Computed values

[HSE06] HfSiO₄ (I4₁/amd), F_O–P_Si center, charge -1, spin 1/2, about C1 symmetry, nucleus: P with 3 O at 1.66 to 1.78 Å and 1 Si at 2.45 Å, part of the defect and with the most spin (remark: this charge is never the stable one; the isotropic part lacks core polarization): ³¹P Fermi contact hyperfine constant = 1752 MHz, b(³¹P) (A∥ = a + 2b) = 189 MHz
[RPBE//rev-vdW-DF2] CO loss from adsorbed Ir(hfac)(CO)₂, Ir(hfac)(CO)₂* → Ir(hfac)(CO)* + CO*, on Ir(111) at an Al precoverage of 11.2 nm⁻², 1.61 nm² cell, hfac: hexafluoroacetylacetonate (remark: the surface itself rearranges; the search may have missed a lower arrangement of the layer): TS energy vs. gas-phase reactant = -2.57 eV
[HSE06-D3(BJ)//r2SCAN+rVV10 with a CCSD(T) cluster correction] (111)-oriented Si surface capped with H atoms, reaction GeH3SiH3(g) + H* → GeH3* + SiH4(g) (exchange with a surface group; the molecule's Ge atom gives one of its own H atoms to the leaving group, and takes the surface's) at a surface Si atom, simulation box cross-sectional area: 1.15 nm2 (remark: not checked against measurements): adsorption energy E_ads of the reactant (negative = exothermic) = -0.31 eV, reaction energy from separated reactants to separated products = -0.42 eV, ΔE (separated reactants → adsorbed products, before desorption) = -0.63 eV, energy change on desorption of the product molecule (adsorbed → gas) = 0.21 eV
[HSE06] Al₇BN₈ (Cm), W_B, ordered alloy (remark: a charge may not be stable; the carriers may be the host's own): lowest stable charge state = -3 e
[r2SCAN+rVV10] β-Si3N4(0001) with 6.0 NH2 and 6.0 NH per nm², band of the rock of CH3 bonded to C (the higher in wavenumber of 2 such; 2 modes per cell) at the reacting site after the step Ru(dmbd)(CO)3 → Ru(dmbd)(CO)2* + CO (dmbd = 2,3-dimethylbutadiene), 1.5 nm² cell (remark: such values missed their lab check in r2SCAN+rVV10; the product may have lower forms): harmonic frequency ω of the band's lowest-frequency mode = 1045 cm^-1, harmonic wavenumber of the highest mode in the band = 1050 cm^-1
[rev-vdW-DF2] α-cristobalite SiO2(101) with 4.9 single silanols per nm², band of the Hf-N stretch of N bonded to two C and Hf (mixed with the rock of CH3 bonded to N; symmetric N-C stretch of CH3 bonded to N; the higher in wavenumber of 2 such; one mode per cell) at the reacting site after the step O-H* + HfCp(NMe2)3 → O-Hf(C5H5)(NMe2)2* + HNMe2, 1.6 nm² cell (remark: not checked against measurements; the product may have lower forms): IR intensity per cell with the field normal to the surface = 0.2 km/mol
[optB88-vdW//rev-vdW-DF2] surface reaction Ta(CH₃O)₄N(ads) → Ta(CH₃O)₄(ads) + N(ads) on ε-TaN(10-11) with N termination (remark: this method puts whole depositions too far uphill): ΔE_rxn (species adsorbed separately) = -0.19 eV
[r2SCAN on HSE06 geometries] ordered Hf₀.₅Zr₀.₅O₂ (Pc), La_Zr–Y_Zr center, polar orthorhombic phase, Hf and Zr in alternate (001) planes, charge -1, spin 1/2, about C1 symmetry, nucleus: O with 1 O at 2.12 Å, 2 Hf at 2.18 to 2.26 Å, 1 Zr at 2.21 Å and 1 Y at 2.38 Å, 2.12 Å from the atom with the most spin (remark: this charge is never the stable one; in a test radical the isotropic part was over 25% off the all-electron value): Fermi contact hyperfine coupling a_iso of ¹⁷O = -85.1 MHz, ¹⁷O dipolar hyperfine coupling T (A∥ = a_iso + 2T) = -59.5 MHz